Formula & System & Theory & Remark & Stretched Rh-O bond length in the TS geometry (bond breaking) [angstrom] & Modulus of the imaginary harmonic frequency of the transition structure on a rigid slab [1/cm] & q_Bader(ads) at the TS [e] & Change in forward activation energy on including zero-point energy [eV] \\
\hline
reaction Rh(hfac)(CO)2* → Rh(CO)2* + hfac* on Rh(111) precovered with 7.6 O per nm² & 1.57 nm² cell, hfac: hexafluoroacetylacetonate & rev-vdW-DF2 & the layer has a lower arrangement that the search missed; the barrier may be too high, as the path starts above the reactants' lowest state; the layer rearranges into a higher form than its reference, and a lower one may exist; the search may have missed a lower arrangement of the layer & 2.32 & 29 & -0.62 & -0.07 \\